First-principles data

formula; symmetry; functional; result
Cd2SeTe; P3m1; r2SCAN; volume 32.0 Å3/atom
CdSiN2; P-6m2; PBE+D3(BJ); "density of states at the Fermi level 0.495 states/eV per atom; mean Fermi speed 3.666 10⁵ m/s"